lead difluoride (Fm-3m, cubic) by GLLB-SC → effective mass of electrons 0.74 m_e
GaGe2SbS5, 2D slab by PBE (remark: doubtful) → effective mass of electrons 0.93 m_e
TiTa3Co8 (P3m1, trigonal) by MACE-MPA-0 (machine-learned potential) → bulk modulus B 209 GPa
ordered Sn0.1Ge0.9 (Imm2, orthorhombic) by MACE-MPA-0 (machine-learned potential) → atomic volume 24 Å³ per atom